Calculated properties

| formula | symmetry | system | method | remark | result |
|---|---|---|---|---|---|
| Co4Cu5Ni | P2/m, no. 10 | under uniaxial strain of +1.6% in the [100] direction, other dimensions fixed | PBEsol | - | magnetization M 0.70 μB per atom |
| Ga2NAs | R3m, no. 160 | - | PBEsol | - | D(E) averaged from about 0.2 eV below to about 0.2 eV above EF 0.130 states/eV per atom |
| Cd2NiO3 | P-3m1, no. 164 | noncoplanar tetrahedral spin state | LDA | - | maximum spin magnetic moment on a single atom 1.431 μ_B; relative energy E_rel (ferromagnetic start = 0) 24.98 meV per Ni atom |
| Al4SnSiTe2 | I-4, no. 82 | (001) biaxial strain, ε∥ = +2%, ε⊥ = 0 | r²SCAN | - | ΔE vs. the undeformed cell 7.937 meV/atom; ⟨σ∥⟩ (tension positive) 2.162 GPa |
| In2BP2As | Cm | - | PBEsol | - | calculated energy gap 0.00 eV |
| Ta2HgBr6 | C2/m, no. 12 | - | SOGGA | doubtful: it includes the strain energy of another functional's geometry | E_form -0.81 eV atom⁻¹ |
| Ga7AlSe5S3 | P3m1, no. 156 | at p = 3 GPa | rev-vdW-DF2 | - | calculated min. direct gap 1.122 eV |
| YGeNO2 | Imma, no. 74 | - | r2SCAN+rVV10 | - | direction-averaged hole mass mh (harmonic mean) 0.755 m0 |
| CoPd2Zn | P4mm, no. 99 | - | MVS | - | magnetization M 0.51 μB per atom |
| Sc2NbB6 | P6/mmm, no. 191 | under +3.6% shear between [11-20] and [1-100] | HSE06 | - | D(E) averaged from about 0.2 eV below to about 0.2 eV above EF 0.136 states/eV per atom |
| V2Co3Pd | C2, no. 5 | - | PBEsol | - | D(E) averaged from about 0.2 eV below to about 0.2 eV above EF 1.342 states/eV per atom; spin polarization near EF -33.00 %; maximum spin magnetic moment on a single atom 0.849 μ_B |
| VSn2S2Te2Se2 | C2/m, no. 12 | - | rev-vdW-DF2 | - | calculated energy gap 0.00 eV |